La6IrIn3 (Pnnm) / r²SCAN / N(E$_F$) including spin-orbit coupling: 0.72 per eV per atom